Calculated properties

ferroelectric Pca2_1 Hf₀.₅Zr₀.₅O₂(001) film sandwiched between O-terminated IrO₂(100) electrodes under short-circuit conditions, 8 cation planes thick, ordered alloy, rutile IrO2 strained to fit the film, abrupt single-domain model, polarization counted from cubic fluorite, with 1/2 O added for each outermost cation at its top interface, polarized toward the top interface by LDA on r2SCAN+rVV10 geometries (remark: not checked against measurements; an electrode reconstructed; the reference film became distorted at an interface) -> shift of the top interface's electron barrier from the stoichiometric interface's 2.45 eV
hexagonal CdSe (space group P6₃mc), WZ phase by RPBE -> lattice constant a 4.446 Å, lattice constant c 7.255 Å
CO adsorbed on a free monolayer of MoSe2, coverage 0.66 per nm², intact by RPBE-D3//r2SCAN+rVV10 (remark: not checked against measurements) -> adsorption energy (negative if bound) -0.14 eV
cubic W (space group Im3̄m), Ag replacing W at a ⟨100⟩ dislocation of edge character, b = ⟨100⟩, line direction ⟨011⟩, slip plane (011), defect spacing of 8.9 Å along the line by RPBE on PBEsol geometries (remark: the same calculation in r2SCAN missed its lab check) -> binding energy to the dislocation (positive if they attract) 1.68 eV
wurtzite GaN (space group P63mc), Mn on Ga's site next to interstitial N, charge -1, spin 2, about Cs symmetry, nucleus: Ga with 4 N at 1.91 to 1.97 Å, 3.26 Å from the atom with the most spin by DFT-HSE06 -> quadrupole coupling eQVzz/h of ⁶⁹Ga -14.9 MHz, field-gradient asymmetry η 0.18, net spin on the atom (in its Voronoi cell) 0.006 electrons, net s spin on the atom (in its PAW sphere) 0.001 electrons, net p spin on the atom (in its PAW sphere) 0.003 electrons, net d spin on the atom (in its PAW sphere) 0.002 electrons
clean rutile SnO₂(110) surface, ligand transfer O* + TiF4 → O-TiF3* + F*, which hands F to a top Sn atom (originally bonded to 5 O), cell area 1.29 nm² by r2SCAN+rVV10 (remark: not checked against measurements; sensitive to the slab's thickness) -> adsorption energy before reaction (negative if bound) -2.21 eV, reaction energy (from the separated reactants to the product) -2.15 eV
4H-SiC, Mg–O defect pair (MgSi–OC), 4H polytype, charge -1, spin 1/2, on the hexagonal site of C and the quasi-cubic site of Si, about Cs symmetry, nucleus: Si with 4 C at 1.88 to 1.90 Å, 2.72 Å from the atom with the most spin, mean of 2 alike by DD-PBE0 on HSE06 geometries (remark: the isotropic part lacks core polarization) -> isotropic ²⁹Si hyperfine coupling a -32.5 MHz, axial ²⁹Si hyperfine coupling b (A∥ = a + 2b) -1.32 MHz
gas-phase ligand-exchange reaction Ti(CH₃)Cl₃ + SiH₂Cl₂ → TiHCl₃ + SiHCl₂CH₃ by transition-state theory with Eckart tunneling on PBE0-D3(BJ)//ωB97X-D3(BJ) (remark: not checked against measurements) -> log10 of the rate constant in cm³ molecule⁻¹ s⁻¹ (100 °C, high-pressure limit) -29.0, log10 of the rate constant in cm³ molecule⁻¹ s⁻¹ (200 °C, high-pressure limit) -26.2, log10 of the rate constant in cm³ molecule⁻¹ s⁻¹ (300 °C, high-pressure limit) -24.4, log10 of the rate constant in cm³ molecule⁻¹ s⁻¹ (400 °C, high-pressure limit) -23.1
N vacancy near the interface of SiO₂ on polar GaN surfaces, 3.9 Å deep in GaN, interface 1, Ga-face (0001) GaN/SiO₂ by HISS (remark: one site in one model; the same calculation in HSE06 missed its lab check) -> transition level above valence band of GaN (+3/+1) 0.90 eV, transition level above valence band of GaN (+1/0) 3.40 eV, transition level above valence band of GaN (0/-1) 3.40 eV
cubic CoSi (space group P2₁3), suspended (100)-oriented film, 1.75 nm in thickness,, 32-atomic-layer slab, both surfaces Co/Si-terminated and cut 0.87 Å above the next Co/Si layer, ordered F adlayer on the top surface at 5.2 atoms/nm² by DFT-r2SCAN (remark: this method missed its lab check on elements' work functions; magnetic here, unlike the bulk, perhaps spuriously) -> work function (mean of the top and bottom faces) 5.26 eV
amorphous In-Ga-O with In:Ga = 1:5, O atom (of a hydroxyl; neighbours Ga at 2.02 Å (which has 5 O), In at 2.11 Å (5 O); H at 0.979 Å; 0.98 Å from the defect) at interstitial H (charge -1; as a hydroxyl; nearest metals Ga at 2.4 Å, Ga at 2.5 Å, In at 2.6 Å, Ga at 3.0 Å and Ga at 3.1 Å) by HSE06 on r2SCAN geometries (remark: such values missed their lab check; a learned potential made the glass; metals trap two of the electrons, and in HSE06 such forms are almost never as stable as charge +1) -> quadrupole coupling C_Q of ¹⁷O 6.51 MHz, field-gradient asymmetry η 0.58
Si₄O₅N₂-on-silicon system with (001) substrate orientation, N vacancy (charge +1; 1.6 Å into the amorphous Si4O5N2 from the interface; nearest its centre are Si at 1.5 Å, Si at 1.6 Å and N at 2.5 Å) in a stack by PBEsol on HSE06 geometries (remark: atoms' shifts narrowly missed their lab check; one small model of the interface) -> initial-state O 1s binding-energy shift caused by the defect (one atom 3.1 Å from the defect's centre, the lower in value of 2 sorts there) 0.64 eV, initial-state O 1s binding-energy shift caused by the defect (one atom 3.1 Å from the defect's centre, the higher in value of 2 sorts there) 0.78 eV, initial-state Si 2p binding-energy shift caused by the defect (one atom 3.5 Å from the defect's centre) 0.51 eV, initial-state Si 2p binding-energy shift caused by the defect (one atom 3.6 Å from the defect's centre) 0.14 eV